Calculated properties

CoBa2F6 in #64 | r2SCAN+U | rms displacement along one axis at 0 K (Ba): 0.037 Å | rms displacement along one axis at 0 K (Co): 0.043 Å | rms displacement along one axis at 0 K (F): 0.067 Å
PtNiSi2 in #11 | r2SCAN meta-GGA | rms displacement along one axis at 0 K (Ni): 0.042 Å | rms displacement along one axis at 0 K (Pt): 0.029 Å | rms displacement along one axis at 0 K (Si): 0.047 Å
RhSbS4 in C2/m | r2SCAN+rVV10 | rms displacement along one axis at 0 K (Rh): 0.032 Å | rms displacement along one axis at 0 K (Sb): 0.035 Å | rms displacement along one axis at 0 K (S): 0.048 Å
RuHfTe in #216 | r2SCAN meta-GGA | rms displacement along one axis at 0 K (Hf): 0.029 Å | rms displacement along one axis at 0 K (Ru): 0.032 Å | rms displacement along one axis at 0 K (Te): 0.031 Å
YLa3Rb4S8 in #166 | r2SCAN+rVV10 | rms displacement along one axis at 0 K (Rb): 0.051 Å | rms displacement along one axis at 0 K (La): 0.037 Å | rms displacement along one axis at 0 K (Y): 0.041 Å | rms displacement along one axis at 0 K (S): 0.054 Å
Cu2BeSnTe4 in I-4 | r2SCAN+rVV10 | rms displacement along one axis at 0 K (Cu): 0.051 Å | rms displacement along one axis at 0 K (Be): 0.072 Å | rms displacement along one axis at 0 K (Sn): 0.039 Å | rms displacement along one axis at 0 K (Te): 0.039 Å
SnGa2O4 in #40 | r2SCAN meta-GGA | rms displacement along one axis at 0 K (Ga): 0.040 Å | rms displacement along one axis at 0 K (Sn): 0.040 Å | rms displacement along one axis at 0 K (O): 0.062 Å
gamma-In2Se3 | r2SCAN+rVV10 | rms displacement along one axis at 0 K (In): 0.044 Å | rms displacement along one axis at 0 K (Se): 0.046 Å
Sm3WO6(BO3) in P63 | r2SCAN meta-GGA | rms displacement along one axis at 0 K (Sm): 0.031 Å | rms displacement along one axis at 0 K (W): 0.026 Å | rms displacement along one axis at 0 K (B): 0.051 Å | rms displacement along one axis at 0 K (O): 0.056 Å
Cr4GaAgS8 in #216 | r2SCAN meta-GGA | rms displacement along one axis at 0 K (Ag): 0.043 Å | rms displacement along one axis at 0 K (Ga): 0.041 Å | rms displacement along one axis at 0 K (Cr): 0.042 Å | rms displacement along one axis at 0 K (S): 0.048 Å
geikielite (TiMgO3) in #148 | r2SCAN meta-GGA | rms displacement along one axis at 0 K (Mg): 0.050 Å | rms displacement along one axis at 0 K (Ti): 0.038 Å | rms displacement along one axis at 0 K (O): 0.053 Å
ReLi5O6 in #12 | r2SCAN meta-GGA | rms displacement along one axis at 0 K (Li): 0.087 Å | rms displacement along one axis at 0 K (Re): 0.027 Å | rms displacement along one axis at 0 K (O): 0.054 Å
ZrBa4As4 in #137 | r2SCAN+rVV10 | rms displacement along one axis at 0 K (Ba): 0.044 Å | rms displacement along one axis at 0 K (Zr): 0.038 Å | rms displacement along one axis at 0 K (As): 0.048 Å
NaSr3NbO6 in R-3c | r2SCAN meta-GGA | rms displacement along one axis at 0 K (Na): 0.061 Å | rms displacement along one axis at 0 K (Sr): 0.039 Å | rms displacement along one axis at 0 K (Nb): 0.032 Å | rms displacement along one axis at 0 K (O): 0.059 Å
Ta4PbO11 in #155 | r2SCAN meta-GGA | rms displacement along one axis at 0 K (Pb): 0.037 Å | rms displacement along one axis at 0 K (Ta): 0.028 Å | rms displacement along one axis at 0 K (O): 0.055 Å
PuH2CP2O6 in #12 | r2SCAN meta-GGA | rms displacement along one axis at 0 K (Pu): 0.028 Å | rms displacement along one axis at 0 K (H): 0.134 Å | rms displacement along one axis at 0 K (C): 0.058 Å | rms displacement along one axis at 0 K (P): 0.041 Å | rms displacement along one axis at 0 K (O): 0.059 Å
MgInAlTe4 in I-4 | r2SCAN+rVV10 | rms displacement along one axis at 0 K (Mg): 0.063 Å | rms displacement along one axis at 0 K (In): 0.044 Å | rms displacement along one axis at 0 K (Al): 0.055 Å | rms displacement along one axis at 0 K (Te): 0.043 Å
Nb5Ba2O9 in #123 | r2SCAN meta-GGA | rms displacement along one axis at 0 K (Ba): 0.036 Å | rms displacement along one axis at 0 K (Nb): 0.031 Å | rms displacement along one axis at 0 K (O): 0.055 Å
RbEu2Br5 in I4/mcm | r2SCAN+rVV10 | rms displacement along one axis at 0 K (Rb): 0.057 Å | rms displacement along one axis at 0 K (Eu): 0.041 Å | rms displacement along one axis at 0 K (Br): 0.051 Å
ScYLa2O6 in #14 | r2SCAN meta-GGA | rms displacement along one axis at 0 K (La): 0.035 Å | rms displacement along one axis at 0 K (Y): 0.034 Å | rms displacement along one axis at 0 K (Sc): 0.040 Å | rms displacement along one axis at 0 K (O): 0.060 Å
TcNa2Br6 in #14 | r2SCAN+rVV10 | rms displacement along one axis at 0 K (Na): 0.085 Å | rms displacement along one axis at 0 K (Tc): 0.041 Å | rms displacement along one axis at 0 K (Br): 0.052 Å
chalcopyrite-type LiPN2 | r2SCAN meta-GGA | rms displacement along one axis at 0 K (Li): 0.081 Å | rms displacement along one axis at 0 K (P): 0.036 Å | rms displacement along one axis at 0 K (N): 0.049 Å
monoclinic CoGe | r2SCAN meta-GGA | rms displacement along one axis at 0 K (Co): 0.039 Å | rms displacement along one axis at 0 K (Ge): 0.040 Å
AlBS3 in #36 | r2SCAN+rVV10 | rms displacement along one axis at 0 K (Al): 0.050 Å | rms displacement along one axis at 0 K (B): 0.059 Å | rms displacement along one axis at 0 K (S): 0.048 Å